[DFT (r2SCAN)] Ag4Al5 (I4/mmm), (100) surface plane, film thickness 12.8 Å: surface energy = 0.84 J/m2